1. amorphous Sb50As19S31: r2SCAN+rVV10 (remark: a learned potential made the glass) average Born dynamical charge of arsenic -0.64 e, average Born dynamical charge of sulfur -2.68 e, average Born dynamical charge of antimony 1.85 e
2. a-Ti₂₃.₇Pb₁₄.₅O₆₁.₈: r2SCAN+rVV10 (remark: a learned potential made the glass) average Born dynamical charge of oxygen -2.62 e, average Born dynamical charge of lead 3.28 e, average Born dynamical charge of titanium 4.84 e
3. a-Al₂₉Zr₆.₉Si₂.₃O₆₁.₈: r2SCAN+rVV10 (remark: a learned potential made the glass) average Born dynamical charge of aluminum 2.84 e, average Born dynamical charge of oxygen -1.96 e, average Born dynamical charge of silicon 3.37 e, average Born dynamical charge of zirconium 4.58 e
4. amorphous Ge29Sb12Se37S22: r2SCAN+rVV10 (remark: a learned potential made the glass) average Born dynamical charge of germanium 2.40 e, average Born dynamical charge of sulfur -1.87 e, average Born dynamical charge of antimony 2.77 e, average Born dynamical charge of selenium -1.62 e
5. amorphous Zn60Sn40 oxide: r2SCAN+rVV10 (remark: a learned potential made the glass) average Born dynamical charge of oxygen -2.08 e, average Born dynamical charge of tin 4.01 e, average Born dynamical charge of zinc 2.17 e
6. amorphous Zn55Ga28Zr17 oxide: r2SCAN+rVV10 (remark: a learned potential made the glass) average Born dynamical charge of gallium 2.93 e, average Born dynamical charge of oxygen -2.16 e, average Born dynamical charge of zinc 2.15 e, average Born dynamical charge of zirconium 4.89 e
7. a-GeSiTe₂: r2SCAN+rVV10 (remark: a learned potential made the glass) average Born dynamical charge of germanium 1.58 e, average Born dynamical charge of silicon 1.19 e, average Born dynamical charge of tellurium -1.39 e
8. a-Al₁₈.₂Si₁₈.₂O₆₃.₆: r2SCAN+rVV10 (remark: a learned potential made the glass) average Born dynamical charge of aluminum 2.72 e, average Born dynamical charge of oxygen -1.68 e, average Born dynamical charge of silicon 3.17 e
9. a-Hf₂₉.₃Si₄O₆₆.₇: r2SCAN+rVV10 (remark: a learned potential made the glass) average Born dynamical charge of hafnium 4.99 e, average Born dynamical charge of oxygen -2.40 e, average Born dynamical charge of silicon 3.55 e
10. amorphous Zn57In43 oxide: r2SCAN+rVV10 (remark: a learned potential made the glass) average Born dynamical charge of indium 3.18 e, average Born dynamical charge of oxygen -2.13 e, average Born dynamical charge of zinc 2.13 e
11. a-GeSiTe (atomic ratio Ge:Si:Te = 18:12:70): r2SCAN+rVV10 (remark: a learned potential made the glass) average Born dynamical charge of germanium 2.19 e, average Born dynamical charge of silicon 1.97 e, average Born dynamical charge of tellurium -0.89 e
12. amorphous In32Zn30Zr23Hf15 oxide: r2SCAN+rVV10 (remark: a learned potential made the glass) average Born dynamical charge of hafnium 5.00 e, average Born dynamical charge of indium 3.35 e, average Born dynamical charge of oxygen -2.36 e, average Born dynamical charge of zinc 2.20 e, average Born dynamical charge of zirconium 5.01 e
13. a-Ta₁₆.₅Ti₁₁Hf₃.₁O₆₉.₄: r2SCAN+rVV10 (remark: a learned potential made the glass) average Born dynamical charge of hafnium 5.41 e, average Born dynamical charge of oxygen -2.56 e, average Born dynamical charge of tantalum 6.36 e, average Born dynamical charge of titanium 5.11 e
14. amorphous Si81Y13La6 oxide: r2SCAN+rVV10 (remark: a learned potential made the glass) average Born dynamical charge of lanthanum 3.76 e, average Born dynamical charge of oxygen -1.73 e, average Born dynamical charge of silicon 3.23 e, average Born dynamical charge of yttrium 3.54 e
15. a-In₂₀.₂Sn₁₆.₅O₆₃.₃: r2SCAN+rVV10 (remark: a learned potential made the glass) average Born dynamical charge of indium 3.34 e, average Born dynamical charge of oxygen -2.12 e, average Born dynamical charge of tin 4.03 e
16. a-Ta₁₉.₈Pb₁₀.₆Al₃.₈O₆₅.₈: r2SCAN+rVV10 (remark: a learned potential made the glass) average Born dynamical charge of aluminum 3.14 e, average Born dynamical charge of oxygen -2.43 e, average Born dynamical charge of lead 3.18 e, average Born dynamical charge of tantalum 5.72 e
17. a-GaGeSe (atomic ratio Ga:Ge:Se = 15:30:55): r2SCAN+rVV10 (remark: a learned potential made the glass) average Born dynamical charge of gallium 2.51 e, average Born dynamical charge of germanium 2.14 e, average Born dynamical charge of selenium -1.84 e
18. a-Bi₂₅.₃Si₅.₉Nb₅.₅O₆₃.₄: r2SCAN+rVV10 (remark: a learned potential made the glass) average Born dynamical charge of bismuth 3.98 e, average Born dynamical charge of niobium 5.75 e, average Born dynamical charge of oxygen -2.42 e, average Born dynamical charge of silicon 3.59 e
19. amorphous Nb61Si26Zr13 oxide: r2SCAN+rVV10 (remark: a learned potential made the glass; the cells have voids) average Born dynamical charge of niobium 5.75 e, average Born dynamical charge of oxygen -2.26 e, average Born dynamical charge of silicon 4.00 e, average Born dynamical charge of zirconium 5.30 e
20. an amorphous solid of 61.0% B2O3, 30.0% BaO, 9.0% Al2O3 by moles: r2SCAN+rVV10 (remark: a learned potential made the glass) average Born dynamical charge of aluminum 2.76 e, average Born dynamical charge of boron 2.18 e, average Born dynamical charge of barium 2.62 e, average Born dynamical charge of oxygen -1.65 e
21. a-La₁₁.₁Ta₉.₇Ti₆.₇Ge₆O₆₆.₄: r2SCAN+rVV10 (remark: a learned potential made the glass) average Born dynamical charge of germanium 3.65 e, average Born dynamical charge of lanthanum 4.31 e, average Born dynamical charge of oxygen -2.36 e, average Born dynamical charge of tantalum 5.78 e, average Born dynamical charge of titanium 4.50 e
22. a-Al–Hf–O–N (24 at.% Al, 18.1 at.% Hf, 28.9 at.% O and 28.9 at.% N): r2SCAN+rVV10 (remark: a learned potential made the glass) average Born dynamical charge of aluminum 2.83 e, average Born dynamical charge of hafnium 4.54 e, average Born dynamical charge of nitrogen -2.82 e, average Born dynamical charge of oxygen -2.36 e
23. amorphous Al80Si14Zr6 oxide: r2SCAN+rVV10 (remark: a learned potential made the glass) average Born dynamical charge of aluminum 2.80 e, average Born dynamical charge of oxygen -1.85 e, average Born dynamical charge of silicon 3.20 e, average Born dynamical charge of zirconium 4.39 e
24. a-Hf₁₁.₈Al₁₀.₇Y₈.₆Ta₄.₇O₆₄.₂: r2SCAN+rVV10 (remark: a learned potential made the glass) average Born dynamical charge of aluminum 2.92 e, average Born dynamical charge of hafnium 4.80 e, average Born dynamical charge of oxygen -2.29 e, average Born dynamical charge of tantalum 5.52 e, average Born dynamical charge of yttrium 3.86 e